Compound & Space group & System & Functional & Remark & Result \\
\hline
tetragonal La-Ir-Al compound LaIrAl$_6$ & P4/mmm, No. 123 & lanthanum-site zirconium (Zr$_\text{La}$), 1 in 4 & HISS & - & density of states within about 0.4 eV of the Fermi energy 0.251 states/eV per atom \\
orthorhombic magnesium vanadium oxide MgVO$_3$(010) surface & Cmcm, No. 63 & 5.1 Å film & HSE12s & - & ionization potential (IP) 7.6 eV \\
hexagonal Sc-In-Al compound ScInAl(11$\bar{2}$0) surface & P$\bar{6}$m2, No. 187 & 9.3 Å film & DFT-PBEsol & - & surface energy per unit area 1.0 J m⁻² \\
monoclinic strontium magnesium carbide Sr$_3$MgC$_8$ & Cm, No. 8 & - & BEEF-vdW & - & calculated energy gap 2.5 eV \\
orthorhombic Mg-Pd-Sn compound Mg$_6$Pd$_5$Sn(001) surface & Immm, No. 71 & 13.3 Å film & r2SCAN+D3(BJ)-ATM & doubtful & density of states within about 0.2 eV of the Fermi energy 0.342 states/eV per atom \\
CoNi7Si2Ge2 & Pm & - & TM & - & density of states within about 0.4 eV of the Fermi energy 0.461 states/eV per atom \\
tetragonal Ag-Cu compound AgCu$_3$(110) surface & P4/mmm, No. 123 & 7.6 Å film & DFT-r2SCAN & doubtful & density of states within about 0.2 eV of the Fermi energy 0.347 states/eV per atom \\
Ca3VN3 & Cmcm & Ti substituting for V, 1 in 4 & PBEsol+DMFT & - & largest persistent d-electron local moment in the paramagnet 0.421 Bohr magnetons; largest unscreened (instantaneous) d-shell local moment 1.574 Bohr magnetons \\